First-principles data

DFT-PBE predicts that monoclinic Ti₅ZrN₆ [C2/m] (ε_[100] = +2.4%, uniaxial) has a longest distance from N to its first shell of neighbours of 2.242 Å and a mean transverse strain of -0.589 %. DFT-r2SCAN gives YSc4InN6 [Cm] (+2% biaxial strain in the (100) plane) a longest distance from N to its first shell of neighbours of 2.444 Å and a strain normal to the (100) plane of -1.339 %. DFT-r2SCAN predicts that monoclinic Sc₄YN₅ [C2/m] (biaxially strained by -1% in the (001) plane) has a longest distance from N to its first shell of neighbours of 2.368 Å and a strain normal to the (001) plane of 0.532 %. DFT-PBEsol gives orthorhombic InAlSc₃YN₆ [Pmm2] (ε_[100] = -1.6%, uniaxial) a longest distance from N to its first shell of neighbours of 2.330 Å and a mean transverse strain of 0.347 %. DFT (LDA) predicts that Si2N2O [Cmc21] has a longest distance from N to its first shell of neighbours of 1.723 Å. DFT (LDA) gives monoclinic GaIn₅N₆ [Cm] (ε_[001] = +1.6%, uniaxial) a longest distance from N to its first shell of neighbours of 2.170 Å and a mean transverse strain of -0.527 %. DFT-PBE gives orthorhombic Ge₃Si₃N₈ [Imm2] (ε_[100] = +1.5%, uniaxial) a longest distance from N to its first shell of neighbours of 2.008 Å and a mean transverse strain of -0.263 %. DFT-PBE predicts that monoclinic Si₅GeN₈ [Pm] (biaxially strained by +3% in the (001) plane) has a longest distance from N to its first shell of neighbours of 1.868 Å and a strain normal to the (001) plane of -2.155 %. DFT-PBE predicts that orthorhombic Ga₃InN₄ [Amm2] (biaxially strained by -1.5% in the (010) plane) has a longest distance from N to its first shell of neighbours of 2.129 Å and a strain normal to the (010) plane of 0.946 %. DFT-r2SCAN predicts that monoclinic GeSn₂N₄ [P2₁/m] (ε_[001] = +1.5%, uniaxial) has a longest distance from N to its first shell of neighbours of 2.065 Å and a mean transverse strain of -0.520 %. DFT-PBEsol predicts that GaAlN2 [Pmn21] (+3% biaxial strain in the (100) plane) has a longest distance from N to its first shell of neighbours of 1.994 Å and a strain normal to the (100) plane of -1.600 %. DFT-PBEsol gives Hf4CN3 [Cmmm] (-0.75% uniaxial strain along [010]) a longest distance from N to its first shell of neighbours of 2.278 Å and a mean transverse strain of 0.114 %. DFT-PBEsol predicts that monoclinic TiZr₅N₆ [C2/m] (ε_[001] = +3%, uniaxial) has a longest distance from N to its first shell of neighbours of 2.347 Å and a mean transverse strain of -0.782 %. DFT-r2SCAN gives monoclinic Ga₅InN₆ [Cm] (ε_[001] = +3%, uniaxial) a longest distance from N to its first shell of neighbours of 2.168 Å and a mean transverse strain of -0.579 %. DFT-PBE predicts that TaVN2 [Pmm2] has a longest distance from N to its first shell of neighbours of 2.182 Å. DFT-PBE gives monoclinic ScBN₂ [C2/m] (biaxially strained by -1.2% in the (001) plane) a longest distance from N to its first shell of neighbours of 1.547 Å and a strain normal to the (001) plane of 1.349 %. DFT (LDA) predicts that monoclinic W₂Hf₂N₅ [C2/m] (biaxially strained by +4.5% in the (001) plane) has a longest distance from N to its first shell of neighbours of 2.283 Å and a strain normal to the (001) plane of -2.960 %. DFT-PBE predicts that monoclinic InSc₅N₆ [C2/m] (biaxially strained by -0.8% in the (001) plane) has a longest distance from N to its first shell of neighbours of 2.363 Å and a strain normal to the (001) plane of 0.540 %. DFT-r2SCAN gives monoclinic Ti₂Hf₂CN₃ [Cm] (biaxially strained by +1.6% in the (001) plane) a longest distance from N to its first shell of neighbours of 2.274 Å and a strain normal to the (001) plane of -0.876 %. DFT-PBE gives HfMoN2 [Imm2] (-1.5% uniaxial strain along [100]) a longest distance from N to its first shell of neighbours of 2.284 Å and a mean transverse strain of 0.349 %. DFT (LDA) gives wurtzite-derived MgGeN₂ (biaxially strained by -3% in the (001) plane) a longest distance from N to its first shell of neighbours of 2.062 Å and a strain normal to the (001) plane of 1.929 %. DFT-PBE predicts that Ta3N5 [Cmcm] has a longest distance from N to its first shell of neighbours of 2.274 Å. DFT-PBE gives orthorhombic Ti₂N₂O [Cmc2₁] (ε_[001] = -2%, uniaxial) a longest distance from N to its first shell of neighbours of 1.926 Å and a mean transverse strain of 0.648 %. DFT-PBEsol predicts that orthorhombic Ta₃CN₂ [Pmm2] (ε_[100] = -2.4%, uniaxial) has a longest distance from N to its first shell of neighbours of 2.162 Å and a mean transverse strain of 0.513 %.